Computed values

HSE12s predicts that a vanadium atom occupying a palladium lattice site in FeSi-type AlPd (3.12% V) (remark: doubtful) has a density of states within about 0.4 eV of the Fermi energy of 0.191 states/eV per atom.
r2SCAN+SOC predicts that V2TiSb (P4_2/mmc) has a density of states within about 0.4 eV of the Fermi energy of 1.143 states/eV per atom.
GAM predicts that a tantalum atom occupying an yttrium lattice site in Pd7Y (Fm-3m) (1 in 4) (remark: doubtful) has a density of states within about 0.4 eV of the Fermi energy of 1.094 states/eV per atom.
r²SCAN predicts that a beryllium atom occupying an iron lattice site (next to 4 Fe and 4 Ge) in D03 Fe3Ge (1 in 24) has a density of states within about 0.4 eV of the Fermi energy of 0.681 states/eV per atom, a spin polarisation near the Fermi level of -45.74 %, a total magnetic moment per cell of 55.29 Bohr magnetons and a largest single-site spin moment (m_max) of 2.736 Bohr magnetons.
HSE12s predicts that a boron atom occupying a nitrogen lattice site in In2V4CN (P-3m1) (1 in 4) (remark: doubtful: the cell isn't fully relaxed) has a density of states within about 0.4 eV of the Fermi energy of 0.533 states/eV per atom.
HSE06 gives Ru4NiAl4Ge (Cm) a density of states within about 0.4 eV of the Fermi energy of 0.190 states/eV per atom and an enthalpy of mixing ΔH_mix from the C2/m end members Ru4NiGe5 and Ru4NiAl5 of -76.35 meV atom⁻¹.
v2-sregTM predicts that Ag8Rh (I4/mmm) has a density of states within about 0.4 eV of the Fermi energy of 0.439 states/eV per atom.
vdW-DF3-opt1 gives a chlorine atom occupying a selenium lattice site (site 2 of 2) in Pt3Se4 (R-3m) (1 in 16) a density of states within about 0.4 eV of the Fermi energy of 0.338 states/eV per atom.